compound	symmetry	case	method	result
CsInHf2O6	P4/mmm	-	PBE	lowest optical phonon at the zone centre (negative if imaginary) -161.3 cm⁻¹
Cr2OSBr2	Pmm2	-	r2SCAN+rVV10	net magnetic moment 1.0 μB/atom
GeSi₂N₄	P2₁/m	-	HSE06@PBE	theoretical smallest direct gap 5.154 eV
GaSc₂N₃	P-3m1	same cell size and shape as Sc₂InN₃	PBEsol	static dielectric constant 94